PBEsol predicts that Bi1 Na1 O6 Sn1 Ti1 [R3, rhombohedral] has a density of 6.711 g/cc, a mean NN distance of 2.055 Å, a length of lattice vector a of 5.526 Å, a c of 13.88 Å, an average distance between Ti and its 3 nearest neighbours of 1.930 Å and an average distance between Sn and its 3 nearest neighbours of 2.029 Å.
PBE predicts that ordered Be₅Hf₀.₅Zr₀.₅ [P6/mmm, hexagonal] has a density of 4.848 g/cc, a mean NN distance of 2.238 Å, a length of lattice vector a of 4.544 Å, a c of 6.894 Å, an average distance between Zr and its 18 nearest neighbours of 2.779 Å and an average distance between Hf and its 18 nearest neighbours of 2.772 Å.
PBE+D3(BJ) gives PdTa2S4TeSe [Cm] a density of 7.303 g/cc, a mean NN distance of 2.465 Å, a length of lattice vector a of 12.13 Å, a lattice parameter b of 3.270 Å, a c of 10.22 Å and a lattice parameter β (conventional cell) of 115.8 °.
PBEsol predicts that smithsonite (ZnCO₃) [R-3c, rhombohedral] has a density of 4.454 g/cc, a mean NN distance of 1.456 Å, a length of lattice vector a of 4.665 Å, a c of 14.88 Å and an average distance between Zn and its 6 nearest neighbours of 2.105 Å. When it is measured, the density is 4.4 g/cm³ (smithsonite) and a = 4.653, c = 15.025 Å (calcite type (smithsonite), 299 K, X-ray diffraction).
PBEsol gives ordered IrAl₀.₂₅Ga₀.₇₅ [Im-3m, cubic] a density of 15.24 g/cc, a mean NN distance of 2.610 Å, a length of lattice vector a of 6.027 Å, an average distance between Ga and its 8 nearest neighbours of 2.610 Å and an average distance between Al and its 8 nearest neighbours of 2.610 Å.
PBEsol gives CaMgH4 [I41md] a density of 1.512 g/cc, a mean NN distance of 1.980 Å, a length of lattice vector a of 6.736 Å, a c of 6.621 Å, an average distance between Mg and its 6 nearest neighbours of 1.993 Å and an average distance between Ca and its 6 nearest neighbours of 2.194 Å.
r2SCAN gives ordered Zn₀.₅Cd₀.₅Rh₂O₄ [F-43m, cubic] a density of 7.277 g/cc, a mean NN distance of 2.043 Å, a length of lattice vector a of 8.684 Å, an average distance between Zn and its 4 nearest neighbours of 2.044 Å and an average distance between Cd and its 4 nearest neighbours of 2.144 Å.
PBE gives CoNi2RuSi8 [P4/mmm] a density of 5.082 g/cc, a mean NN distance of 2.343 Å, a length of lattice vector a of 5.506 Å, a c of 5.410 Å, an average distance between Ni and its 8 nearest neighbours of 2.365 Å and an average distance between Co and its 8 nearest neighbours of 2.329 Å.
PBEsol predicts that Ge1 Hf1 O8 Ti1 Zr1 [I-4, tetragonal] has a density of 6.884 g/cc, a mean NN distance of 1.867 Å, a length of lattice vector a of 4.899 Å, a c of 10.42 Å, an average distance between Hf and its 4 nearest neighbours of 2.095 Å and an average distance between Ge and its 4 nearest neighbours of 1.777 Å.
PBEsol gives ordered Cs₀.₅Rb₀.₅ReN₂F₂ [C2, monoclinic] a density of 5.612 g/cc, a mean NN distance of 2.001 Å, a length of lattice vector a of 9.082 Å, a lattice parameter b of 7.911 Å, a c of 6.340 Å and a lattice parameter β (conventional cell) of 110.1 °.
PBEsol predicts that Bi2 P2 S1 Te2 [P2/m, monoclinic] has a density of 7.243 g/cc, a mean NN distance of 2.669 Å, a length of lattice vector a of 6.627 Å, a lattice parameter b of 3.966 Å, a c of 13.73 Å and a lattice parameter β (conventional cell) of 102.8 °.
PBE gives ordered Hf₀.₂₅Zr₀.₂₅Ti₀.₅S₂ [P1, triclinic] a density of 4.570 g/cc, a mean NN distance of 2.454 Å, a length of lattice vector a of 5.988 Å, a lattice parameter b of 6.029 Å, a c of 6.261 Å and an average distance between Hf and its 7 nearest neighbours of 2.599 Å.
PBEsol gives ordered Na₀.₅Li₀.₅Ba₂.₅Ca₀.₅N [Amm2, orthorhombic] a density of 3.407 g/cc, a mean NN distance of 2.865 Å, a length of lattice vector a of 6.712 Å, a lattice parameter b of 8.240 Å, a c of 13.83 Å and an average distance between Ba and its 2 nearest neighbours of 2.712 Å.
PBEsol gives C1 Fe2 Ni1 [Cc, monoclinic] a density of 7.948 g/cc, a mean NN distance of 1.868 Å, a length of lattice vector a of 7.861 Å, a lattice parameter b of 4.512 Å, a c of 5.087 Å and a lattice parameter β (conventional cell) of 122.3 °.
PBE predicts that ordered Al₀.₇₅Ga₀.₂₅As [P-43m, cubic] has a density of 3.947 g/cc, a mean NN distance of 2.485 Å, a length of lattice vector a of 5.743 Å, an average distance between Ga and its 4 nearest neighbours of 2.500 Å and an average distance between Al and its 4 nearest neighbours of 2.483 Å.
PBE predicts that ordered Ga₀.₅Sc₁.₅BN₃ [Cm, monoclinic] has a density of 3.970 g/cc, a mean NN distance of 1.782 Å, a length of lattice vector a of 11.42 Å, a lattice parameter b of 3.182 Å, a c of 7.276 Å and a lattice parameter β (conventional cell) of 101.0 °.
r2SCAN predicts that ordered Mg₀.₅Cd₀.₅SiAs₂ [I-4, tetragonal] has a density of 4.324 g/cc, a mean NN distance of 2.430 Å, a length of lattice vector a of 5.912 Å, a c of 10.83 Å, an average distance between Cd and its 4 nearest neighbours of 2.656 Å and an average distance between Mg and its 4 nearest neighbours of 2.607 Å.
PBEsol predicts that Ba2ZrTiO6 [P4/mmm] has a density of 6.251 g/cc, a mean NN distance of 2.173 Å, an average distance between Ti and its 6 nearest neighbours of 1.994 Å and an average distance between Zr and its 6 nearest neighbours of 2.081 Å.
PBEsol gives Al1 O6 Ti3 [R3, rhombohedral] a density of 4.514 g/cc, a mean NN distance of 1.937 Å, a length of lattice vector a of 4.987 Å, a c of 13.66 Å, an average distance between Al and its 6 nearest neighbours of 1.919 Å and an average distance between Ti and its 6 nearest neighbours of 2.033 Å.
PBEsol gives Ge1 Hf1 N8 Si3 Sn1 [Pm, monoclinic] a density of 5.381 g/cc, a mean NN distance of 1.798 Å, a length of lattice vector a of 7.823 Å, a lattice parameter b of 3.103 Å, a c of 7.949 Å and a lattice parameter β (conventional cell) of 115.1 °.
PBEsol gives B1 Na1 O2 [P2₁/c, monoclinic] a density of 2.081 g/cc, a mean NN distance of 1.588 Å, a length of lattice vector a of 6.143 Å, a lattice parameter b of 4.479 Å, a c of 8.086 Å and a lattice parameter β (conventional cell) of 109.2 °. As measured, B1 Na1 O2 (hexagonal, R-3c) has a density of 2.464 g/cm³.
PBEsol predicts that Ag3 Co1 [Pm-3m, cubic] has a density of 10.38 g/cc, a mean NN distance of 2.786 Å, a length of lattice vector a of 3.940 Å, an average distance between Ag and its 12 nearest neighbours of 2.786 Å and an average distance between Co and its 12 nearest neighbours of 2.786 Å.
PBE gives Pd1 Pt3 [Pm-3m, cubic] a density of 18.53 g/cc, a mean NN distance of 2.798 Å, a length of lattice vector a of 3.958 Å, an average distance between Pd and its 12 nearest neighbours of 2.798 Å and an average distance between Pt and its 12 nearest neighbours of 2.798 Å.
rVV10 gives Sn2Ge6TeSSe6 [Cm] a density of 5.164 g/cc, a mean NN distance of 2.628 Å, a length of lattice vector a of 9.119 Å, a lattice parameter b of 8.071 Å, a c of 12.26 Å and a lattice parameter β (conventional cell) of 111.4 °.